First-principles data

Task: estimate the PBEsol (partly with r2SCAN force constants) + T-matrix and Boltzmann transport result for a Ga(C) center in 4H-SiC [P6_3mc] (4H phase, 1×10²⁰ defects/cm³ on C h sites, +1 charge state, spin moment 2 μB each, excluding scattering by free carriers, isotropic average) (remark: the same calculation in r2SCAN missed its lab check on dopants that give free carriers; the defect's scattering is probably a little low; leaves out scattering by the defect's spin or reorientation; from a small supercell, whose images affect the defect strongly; sensitive to a small gap between the defect's levels).
Answer: lattice thermal conductivity κL at 200 K 189 W/m-K, lattice thermal conductivity κL at 400 K 96.0 W/m-K and lattice thermal conductivity κL at 600 K 69.0 W/m-K